First-principles data

Q: What does the study of doping limits (r²SCAN, against HSE06's band edges) give for LiCd2InTe4 (I-4)?
A: The p-type doping limit above the valence-band top is 0.63 eV and the n-type doping limit below the conduction-band bottom is 0.24 eV.

Task: estimate the the study of doping limits (r²SCAN+rVV10, against HSE06's band edges) result for tin(IV) selenide (SnSe2) (Fd-3m).
Answer: p-type doping limit above the valence-band top 0.40 eV and n-type doping limit below the conduction-band bottom -1.33 eV

Task: estimate the the study of doping limits (r²SCAN, against HSE06's band edges) result for magnesium selenide (MgSe) (P42/mnm).
Answer: p-type doping limit above the valence-band top 0.42 eV, n-type doping limit below the conduction-band bottom -0.62 eV and higher doping limit 0.42 eV

Q: What does the study of doping limits (r²SCAN+rVV10, against HSE06's band edges) give for ordered Sr0.25Ca0.75Se (R-3m)?
A: The p-type doping limit above the valence-band top is -0.58 eV, the n-type doping limit below the conduction-band bottom is -1.21 eV and the higher doping limit is -0.58 eV.

Task: estimate the the study of doping limits (r²SCAN+rVV10, against HSE06's band edges) result for SrCaTeSe (R3m).
Answer: p-type doping limit above the valence-band top -0.53 eV, n-type doping limit below the conduction-band bottom -1.25 eV and higher doping limit -0.53 eV

Task: estimate the the study of doping limits (r²SCAN+rVV10, against HSE06's band edges) result for CaIn2As2 (P63/mmc).
Answer: p-type doping limit above the valence-band top -1.20 eV and n-type doping limit below the conduction-band bottom -0.17 eV

Task: estimate the the study of doping limits (r²SCAN, against HSE06's band edges) result for Ba6Ga2O9 (I4/m).
Answer: p-type doping limit above the valence-band top 0.59 eV and n-type doping limit below the conduction-band bottom 1.05 eV

Q: What does the study of doping limits (r²SCAN, against HSE06's band edges) give for TaSbO5 (Cc)?
A: The p-type doping limit above the valence-band top is 1.52 eV and the n-type doping limit below the conduction-band bottom is 0.09 eV.

Q: What does the study of doping limits (r²SCAN, against HSE06's band edges) give for CdSn3O7 (P-1)?
A: The p-type doping limit above the valence-band top is 1.94 eV and the n-type doping limit below the conduction-band bottom is -1.25 eV.

Task: estimate the the study of doping limits (r²SCAN, against HSE06's band edges) result for K2ZnSi (Cmcm).
Answer: p-type doping limit above the valence-band top -0.41 eV and n-type doping limit below the conduction-band bottom -0.41 eV

Task: estimate the the study of doping limits (r²SCAN+rVV10, against HSE06's band edges) result for wurtzite indium(III) antimonide.
Answer: p-type doping limit above the valence-band top -0.77 eV and n-type doping limit below the conduction-band bottom -0.71 eV

Task: estimate the the study of doping limits (r²SCAN+rVV10, against HSE06's band edges) result for NaSiSe2 (P2/c).
Answer: p-type doping limit above the valence-band top 0.94 eV, n-type doping limit below the conduction-band bottom 1.05 eV and lower doping limit 0.94 eV

Task: estimate the the study of doping limits (r²SCAN, against HSE06's band edges) result for ordered Mg0.25Cd0.75O (Cmmm).
Answer: p-type doping limit above the valence-band top 0.31 eV and n-type doping limit below the conduction-band bottom -1.01 eV

Task: estimate the the study of doping limits (r²SCAN, against HSE06's band edges) result for FeSi-type OsSi (P213).
Answer: p-type doping limit above the valence-band top -0.85 eV and n-type doping limit below the conduction-band bottom 0.36 eV

Task: estimate the the study of doping limits (r²SCAN+rVV10, against HSE06's band edges) result for InGa2As3 (Cmc21).
Answer: p-type doping limit above the valence-band top -0.95 eV and n-type doping limit below the conduction-band bottom -0.48 eV

Task: estimate the the study of doping limits (r²SCAN, against HSE06's band edges) result for delafossite copper indium oxide.
Answer: p-type doping limit above the valence-band top -0.41 eV

Q: What does the study of doping limits (r²SCAN, against HSE06's band edges) give for KLuTe2 (R-3m)?
A: The p-type doping limit above the valence-band top is -0.59 eV and the n-type doping limit below the conduction-band bottom is -0.51 eV.

Q: What does the study of doping limits (r²SCAN, against HSE06's band edges) give for spinel zinc indate (Fd-3m)?
A: The p-type doping limit above the valence-band top is 2.04 eV and the n-type doping limit below the conduction-band bottom is -0.90 eV.

Task: estimate the the study of doping limits (r²SCAN+rVV10, against HSE06's band edges) result for K2TaNbTe4 (P-6m2).
Answer: p-type doping limit above the valence-band top -1.43 eV and n-type doping limit below the conduction-band bottom 1.59 eV

Task: estimate the the study of doping limits (r²SCAN+rVV10, against HSE06's band edges) result for GeSiTe2Se2 (C2).
Answer: p-type doping limit above the valence-band top 0.11 eV

Task: estimate the the study of doping limits (r²SCAN, against HSE06's band edges) result for Ba2ZnO2Te (P4/mbm).
Answer: p-type doping limit above the valence-band top 0.29 eV and n-type doping limit below the conduction-band bottom 0.56 eV

Task: estimate the the study of doping limits (r²SCAN, against HSE06's band edges) result for lithium indium oxide (LiInO2) (I41/amd).
Answer: p-type doping limit above the valence-band top 1.28 eV and n-type doping limit below the conduction-band bottom -0.09 eV

Q: What does the study of doping limits (r²SCAN, against HSE06's band edges) give for Y3BiO6 (Ia-3)?
A: The p-type doping limit above the valence-band top is 0.25 eV and the n-type doping limit below the conduction-band bottom is 1.70 eV.

Task: estimate the the study of doping limits (r²SCAN+rVV10, against HSE06's band edges) result for DySF (P4/nmm).
Answer: p-type doping limit above the valence-band top -0.12 eV, n-type doping limit below the conduction-band bottom -1.41 eV and higher doping limit -0.12 eV